* tetragonal AgInSiSe₄ in #82, substitutional Ga impurity at the Si site (Ga(Si)): the study of a defect (r²SCAN, against HSE06's band edges, with one trapped carrier's self-interaction removed) defect formation energy for a midgap Fermi level, minimized over the allowed atomic chemical potentials 0.17 eV
* orthorhombic zinc titanium oxide Zn₂TiO₄ in #74, H interstitial defect (Hᵢ): the study of a defect (r²SCAN, against HSE06's band edges, with one trapped carrier's self-interaction removed) defect formation energy for a midgap Fermi level, minimized over the allowed atomic chemical potentials 0.38 eV
* monoclinic Ga₂Si₂O₇ in #15, H interstitial defect (Hᵢ): the study of a defect (r²SCAN, against HSE06's band edges) defect formation energy for a midgap Fermi level, minimized over the allowed atomic chemical potentials 0.55 eV
* coesite (SiO₂), F interstitial defect (Fᵢ): the study of a defect (r²SCAN, against HSE06's band edges) defect formation energy for a midgap Fermi level, minimized over the allowed atomic chemical potentials 1.41 eV, interstitial incorporation energy of fluorine from its elemental phase, with the Fermi level at the centre of the band gap -1.17 eV
* Li2BaGeS4 in I-42m, P on S's site: the study of a defect (r²SCAN, against HSE06's band edges) defect formation energy for a midgap Fermi level, minimized over the allowed atomic chemical potentials 1.78 eV, peak position of the acceptor luminescence band 1.18 eV
* triclinic Li₇Cd₅GaGe₃O₁₆ in #1, missing Li atom (v(Li)): the study of a defect (r²SCAN, against HSE06's band edges, with one trapped carrier's self-interaction removed) defect formation energy for a midgap Fermi level, minimized over the allowed atomic chemical potentials 1.82 eV
* CuHg2Be2GaTe6 in C2, interstitial H: the study of a defect (r²SCAN+rVV10, against HSE06's band edges) defect formation energy for a midgap Fermi level, minimized over the allowed atomic chemical potentials 1.95 eV
* tetragonal calcium tin telluride Ca₄Sn₃Te₇ in #139, H interstitial defect (Hᵢ): the study of a defect (r²SCAN+rVV10, against HSE06's band edges) defect formation energy for a midgap Fermi level, minimized over the allowed atomic chemical potentials 1.68 eV
* cubic barium gallium tantalum oxide Ba₂GaTaO₆ in #225, Cu interstitial defect (Cuᵢ): the study of a defect (r²SCAN, against HSE06's band edges) defect formation energy for a midgap Fermi level, minimized over the allowed atomic chemical potentials 4.67 eV, interstitial incorporation energy of copper from its elemental phase, with the Fermi level at the centre of the band gap 4.67 eV
* triclinic Li₃Ba₃CuZnGe₂SiS₁₂ in #1, substitutional P impurity at the S site (P(S)): the study of a defect (r²SCAN, against HSE06's band edges, with one trapped carrier's self-interaction removed) defect formation energy for a midgap Fermi level, minimized over the allowed atomic chemical potentials 1.49 eV, peak position of the acceptor luminescence band 1.72 eV
* triclinic FeSi₁₅H₁₄ in #1, substitutional Mn impurity at the Fe site (Mn(Fe)): the study of a defect (r²SCAN+rVV10, against HSE06's band edges) defect formation energy for a midgap Fermi level, minimized over the allowed atomic chemical potentials 0.03 eV
* CaGeO₃ wollastonite in #2, H interstitial defect (Hᵢ): the study of a defect (r²SCAN, against HSE06's band edges) defect formation energy for a midgap Fermi level, minimized over the allowed atomic chemical potentials 0.13 eV
* tetragonal Sm₂Zr₂O₅S₂ in #139, substitutional N impurity at the O site (N(O)): the study of a defect (r²SCAN, against HSE06's band edges) defect formation energy for a midgap Fermi level, minimized over the allowed atomic chemical potentials 0.83 eV
* Ag2Au3Sc5O10 in C2/m, N on O's site: the study of a defect (r²SCAN, against HSE06's band edges, with one trapped carrier's self-interaction removed) defect formation energy for a midgap Fermi level, minimized over the allowed atomic chemical potentials 4.21 eV
* orthorhombic potassium hafnium oxide K₂HfO₃ in #71, missing O atom (v(O)): the study of a defect (r²SCAN+rVV10, against HSE06's band edges) defect formation energy for a midgap Fermi level, minimized over the allowed atomic chemical potentials -0.29 eV
* I-Cu₂WS₄ in #121, H interstitial defect (Hᵢ): the study of a defect (r²SCAN+rVV10, against HSE06's band edges) defect formation energy for a midgap Fermi level, minimized over the allowed atomic chemical potentials 1.77 eV, ΔE_form(H_i, q = +1) at the VBM 0.60 eV